Calculated properties

[harmonic transition-state theory on rev-vdW-DF2] reaction Ir(acac)(CO)2* + O* → Ir(acac)(CO)* + CO2* on Ir(111) precovered with 7.4 O per nm², 1.61 nm² cell, acac: acetylacetonate (remark: this method missed its lab check on clean surfaces' barriers; the barrier may be too low, as DFT didn't follow the whole path; may be too fast, as any rise to the separated fragments isn't counted): log10 k_fwd (s⁻¹ per site, unit coverages) at 200 °C = -3.7, log10 k_fwd (s⁻¹ per site, unit coverages) at 300 °C = -0.5, log10 k_fwd (s⁻¹ per site, unit coverages) at 400 °C = 1.8